formula, symmetry, method, volume [Å³/atom]
LaNaTe2, R-3m, optB88-vdW, 34.5